Calculated properties

Compound & Space group & Functional & Optical reflectivity R at 450 nm [%] & Optical reflectivity R at 550 nm [%] & Optical reflectivity R at 633 nm [%] & Optical reflectivity R at 650 nm [%] \\
\hline
tetragonal Nb-Pt-Zn compound NbPt3Zn2 & P4/mmm & r2SCAN meta-GGA & 58 & 59 & 63 & 63 \\
orthorhombic Zr-Cu-Al compound Zr5CuAl2 & Pbam & r2SCAN meta-GGA & 51 & 54 & 56 & 57 \\
hexagonal Ti-Ni-Ir compound TiNiIr & P6_3/mmc & r2SCAN meta-GGA & 58 & 54 & 52 & 53 \\
cubic Y-Zn-Sn compound Y12Zn6Sn & Im-3 & r2SCAN meta-GGA & 53 & 59 & 58 & 57 \\
orthorhombic PrAgAs2 (praseodymium silver arsenide) & Pnma & r2SCAN meta-GGA & 48 & 45 & 46 & 45 \\
monoclinic ordered CaHf0.5Zr0.5P2 & P2/m & r2SCAN meta-GGA & 28 & 46 & 45 & 45 \\
Hf5ZrIn6 & Cmmm & r2SCAN meta-GGA & 45 & 48 & 49 & 49 \\
tetragonal Fe-Cu-Zn compound Fe4CuZn4 & I4/mmm & r2SCAN meta-GGA & 47 & 55 & 59 & 60 \\
orthorhombic Nb-Rh-Ir compound Nb3Rh2Ir3 & Pmmm & r2SCAN meta-GGA & 62 & 62 & 61 & 61 \\
hexagonal TlMo3Te3 (thallium molybdenum telluride) & P6_3/m & r2SCAN+rVV10 & 48 & 47 & 45 & 45 \\
monoclinic Sc2Nb2C3 (scandium niobium carbide) & C2/m & r2SCAN meta-GGA & 40 & 37 & 39 & 40 \\
tetragonal Au-Ga compound Au4Ga3 & I4/mmm & r2SCAN meta-GGA & 67 & 68 & 73 & 73 \\
tetragonal BaCu6Si2 (barium copper silicide) & P4/mmm & r2SCAN meta-GGA & 54 & 59 & 60 & 61 \\
tetragonal SrPt4Si4 (strontium platinum silicide) & I4/m & r2SCAN meta-GGA & 48 & 41 & 37 & 37 \\
monoclinic Y2Sc3S6 (yttrium scandium sulfide) & C2/m & r2SCAN meta-GGA & 10 & 7 & 26 & 31 \\
orthorhombic La12ZnSi5 (lanthanum zinc silicide) & Immm & r2SCAN meta-GGA & 52 & 58 & 58 & 58 \\
orthorhombic SrPdSnSb (strontium palladium tin antimonide) & Cmcm & r2SCAN+rVV10 & 45 & 54 & 56 & 56 \\
rhombohedral Zr3SbSe8 & R-3m & r2SCAN+rVV10 & 35 & 35 & 39 & 39 \\
MgZr3Ir4 & R-3m & r2SCAN meta-GGA & 43 & 38 & 46 & 48 \\
orthorhombic Rh-Cu-Zn compound Rh2CuZn8 & Immm & r2SCAN meta-GGA & 51 & 60 & 65 & 66 \\
cubic Sr-Ca-Pt compound Sr2Ca6Pt & Fm-3m & r2SCAN meta-GGA & 59 & 68 & 68 & 68 \\
hexagonal ZrS (zirconium sulfide) & P6_3/mmc & r2SCAN meta-GGA & 50 & 51 & 54 & 55 \\
tetragonal Sc2Pd8Te (scandium palladium telluride) & P4/mmm & r2SCAN meta-GGA & 56 & 62 & 57 & 56 \\
orthorhombic LiMnH3 (lithium manganese hydride) & Pmmn & r2SCAN meta-GGA & 27 & 31 & 34 & 36 \\
tetragonal Zr-Pd-Ag compound Zr2Pd2Ag & P4/mbm & r2SCAN meta-GGA & 47 & 50 & 48 & 48 \\
Pd8Si2Se & C2/m & r2SCAN meta-GGA & 51 & 54 & 57 & 57 \\
orthorhombic Ba2Pd8As (barium palladium arsenide) & Amm2 & r2SCAN meta-GGA & 50 & 54 & 53 & 54 \\
orthorhombic Sr2ZnSi (strontium zinc silicide) & Amm2 & r2SCAN meta-GGA & 39 & 37 & 43 & 44 \\
Li2PdIn & F-43m & r2SCAN meta-GGA & 50 & 83 & 88 & 89 \\
tetragonal V-Mo-Co compound VMoCo6 & P4/mmm & r2SCAN meta-GGA & 67 & 69 & 69 & 69 \\
cubic Ti3SnO (titanium tin oxide) & Pm-3m & r2SCAN meta-GGA & 42 & 58 & 63 & 64 \\
hexagonal MgTa4Se8 (magnesium tantalum selenide) & P6_3/mmc & r2SCAN meta-GGA & 33 & 29 & 30 & 30 \\